Computed values

Sc-Ti-Rh compound Sc2TiRh3 in #123; r2SCAN; intrinsic resistivity at 300 K 29.1 μΩ cm
cesium potassium indium iodide CsK2In2I5 in #12; r2SCAN; hole conductivity effective mass (directional harmonic mean) 1.634 m₀; arithmetic mean of the Voigt and Reuss shear moduli 5.48 GPa; E_VRH 14.34 GPa; highest phonon frequency at q = 0 for the cell used in the calculation 113.1 cm-1; ΔE_mix vs. C2/m Cs3In2I5 and C2/m K3In2I5 3.794 meV atom⁻¹; VRH Poisson's ratio 0.308